Q: What does ωB97M-V/SMD//B3LYP-D4 with no outer waters give for MoCl<sub>3</sub>(OH)(H<sub>2</sub>O)<sub>2</sub>⁻ (aq) (S = 3/2 state in an octahedral environment)?
A: The lowest Wiberg bond order from Mo to Cl is 0.51, the highest Wiberg bond order from Mo to Cl is 0.58, the Wiberg bond order from Mo to hydroxide is 0.65, the lowest Wiberg bond order from Mo to water is 0.24 and the highest Wiberg bond order from Mo to water is 0.26.